DFT results

When the point defect S_i in Ba4(CN2)N2 (Pnma, no. 62) is calculated with r²SCAN, the change in total magnetic moment of the cell on adding one S atom is 0.00 μ_B.